First-principles data

DFT (PBEsol) gives monoclinic ordered Zr0.75Ti0.25PtSi (Pm, No. 6) (+1% equibiaxial strain in (001)) (remark: doubtful: the average over energy may be far from the value at the Fermi level itself, and can even change the other way) a DOS within ~0.4 eV of EF of 0.349 states/eV per atom.

RPBE predicts that orthorhombic Mg10AlAs (Amm2, No. 38) (uniaxial [010] strain of -1.2%) has a DOS within ~0.4 eV of EF of 0.383 states/eV per atom.

rev-vdW-DF2 predicts that tetragonal Mn2AsCl (P4mm, No. 99) (-1.2% equibiaxial strain in (001)) (remark: doubtful) has a DOS within ~0.4 eV of EF of 0.404 states/eV per atom.

vdW-DF gives orthorhombic ordered Zr0.375Hf0.625Si (Pmm2, No. 25) (2 GPa) a DOS within ~0.4 eV of EF of 0.450 states/eV per atom.

r2SCAN meta-GGA gives hexagonal TiMoN2 (P-6, No. 174) (uniaxial [11-20] strain of +1%) (remark: doubtful) a DOS within ~0.4 eV of EF of 0.210 states/eV per atom.

DFT (PBE) predicts that monoclinic VNb2TaO8 (P2/m, No. 10) (-0.5% equibiaxial strain in (100)) (remark: doubtful) has a DOS within ~0.4 eV of EF of 0.455 states/eV per atom, a largest local magnetic moment (spin contribution) of 1.547 Bohr magnetons, an energy relative to the unstrained structure of 0.487 meV per atom and a mean in-plane stress (negative in compression) of -1.166 GPa.

AM05 predicts that rhombohedral Fe3Au3O8 (R32, No. 155) has a DOS within ~0.4 eV of EF of 0.623 states/eV per atom, a spin polarization ratio near the Fermi energy of -50.02 % and a largest local magnetic moment (spin contribution) of 2.397 Bohr magnetons.

DFT (PBE) gives Cu2ZnSnSe4 (Amm2) a DOS within ~0.4 eV of EF of 0.275 states/eV per atom and a ΔE relative to the I-42m configuration of 27.52 meV per atom.

r2SCAN meta-GGA predicts that orthorhombic BaCuF4 (Cmc21, No. 36) (remark: doubtful: this method may have relaxed the cell to another structure than the given one) has a DOS within ~0.4 eV of EF of 0.303 states/eV per atom.

r2SCAN+rVV10 gives monoclinic Cu3Au2Ag3Sn4 (P2/m, No. 10) a DOS within ~0.4 eV of EF of 0.340 states/eV per atom.

r2SCAN+D3(BJ) predicts that orthorhombic NbW2MoSe8 (Pmm2, No. 25) (-1.5% equibiaxial strain in (010)) (remark: doubtful: the average over energy may be far from the value at the Fermi level itself, and can even change the other way) has a DOS within ~0.4 eV of EF of 0.242 states/eV per atom.

PBE+D3 predicts that monoclinic Si6C5Ge (Cm, No. 8) (under +3% shear between [100] and [010]) has a DOS within ~0.4 eV of EF of 0.084 states/eV per atom.

DFT (PBEsol) predicts that orthorhombic Hf2SnNbO8 (Amm2, No. 38) (remark: doubtful) has a DOS within ~0.4 eV of EF of 0.225 states/eV per atom.

MS2 predicts that hexagonal LuFe6Ge3Si3 (P-6m2, No. 187) has a DOS within ~0.4 eV of EF of 0.519 states/eV per atom, a spin polarization ratio near the Fermi energy of -28.68 % and a largest local magnetic moment (spin contribution) of 1.424 Bohr magnetons.

r2SCAN meta-GGA gives trigonal ordered PtSe1.25Te0.75 (P3m1, No. 156) a DOS within ~0.4 eV of EF of 0.290 states/eV per atom.

DFT (PBE) predicts that trigonal Au5Ag6Sb3 (P3m1, No. 156) (remark: doubtful) has a DOS within ~0.4 eV of EF of 0.331 states/eV per atom.

DFT (PBEsol) predicts that Mn2Fe3Pd7 (Fmmm) (remark: not the ground state) has a DOS within ~0.4 eV of EF of 0.845 states/eV per atom, a spin polarization ratio near the Fermi energy of -45.19 % and a largest local magnetic moment (spin contribution) of 3.616 Bohr magnetons.

PBE+U gives VTa2NbS8 (Pmmm) a DOS within ~0.4 eV of EF of 0.388 states/eV per atom, a spin polarization ratio near the Fermi energy of 17.40 % and a largest local magnetic moment (spin contribution) of 1.797 Bohr magnetons.

WC gives orthorhombic Pd2Au2In3Sn (Amm2, No. 38) a DOS within ~0.4 eV of EF of 0.341 states/eV per atom.

DFT (PBE) gives orthorhombic W2SO9 (Cmmm, No. 65) (3 GPa) a DOS within ~0.4 eV of EF of 0.137 states/eV per atom.

DFT-LDA predicts that InAl4PN6 (P3m1) has a DOS within ~0.4 eV of EF of 0.080 states/eV per atom.

DFT (PBEsol) predicts that monoclinic ZrMoSe5 (Pm, No. 6) (2.5 GPa) (remark: doubtful: the cells may differ in a second way, such as a distortion that only some of them made, so their differences needn't come from the stated change) has a DOS within ~0.4 eV of EF of 0.473 states/eV per atom.

rev-vdW-DF2 gives orthorhombic ordered Ni2Ge0.25Si0.75 (Imm2, No. 44) (8 GPa) a DOS within ~0.4 eV of EF of 0.487 states/eV per atom.

DFT (PBE) predicts that tetragonal LiFeAs (P4/nmm, No. 129) (alternating spin-up and spin-down (001) planes) has a DOS within ~0.4 eV of EF of 0.616 states/eV per atom, a largest local magnetic moment (spin contribution) of 0.437 Bohr magnetons and a ΔE relative to the FM-initialized calculation of 1.03 meV per Fe atom.

DFT (PBEsol) gives triclinic ordered Hf0.5Zr0.5N (P-1, No. 2) a DOS within ~0.4 eV of EF of 0.254 states/eV per atom.

PBEsol+D3(BJ) gives cubic Sb (Pm-3m, No. 221) a DOS within ~0.4 eV of EF of 0.488 states/eV per atom.

DFT (PBE) gives FeNiB (Amm2) (+1% uniaxial strain along [001]) a DOS within ~0.4 eV of EF of 0.819 states/eV per atom, a spin polarization ratio near the Fermi energy of -31.45 %, a largest local magnetic moment (spin contribution) of 1.906 Bohr magnetons, an energy relative to the unstrained structure of 0.895 meV per atom and a σ_uniaxial (tensile > 0) of 3.030 GPa.

WC predicts that SnSi2 (P3m1) (on the lattice of GeSi2) has a DOS within ~0.4 eV of EF of 0.112 states/eV per atom.

vdW-DF gives TaMo3S8 (Imm2) (-0.5% uniaxial strain along [001]) (remark: doubtful) a DOS within ~0.4 eV of EF of 0.242 states/eV per atom.

DFT-LDA predicts that NbTi2MoS8 (P-6m2) (+1.6% uniaxial strain along [11-20]) has a DOS within ~0.4 eV of EF of 0.426 states/eV per atom.

DFT (PBE) gives monoclinic ordered Hf0.4Zr0.6Se2 (C2/m, No. 12) (remark: doubtful) a DOS within ~0.4 eV of EF of 0.340 states/eV per atom.

rev-vdW-DF2 gives tetragonal SbCrO3 (P4mm, No. 99) a DOS within ~0.4 eV of EF of 0.128 states/eV per atom and a largest local magnetic moment (spin contribution) of 2.565 Bohr magnetons.